Simulation summary

| Compound | Symmetry | Theory | Energy of mixing ΔE_mix (reference states: Ta2Se8I and Nb2Se8I, both in space group I422) [meV atom⁻¹] |
|---|---|---|---|
| TaNb3Se16I2 | I222, no. 23 | DFT (PBEsol) | -0.663 |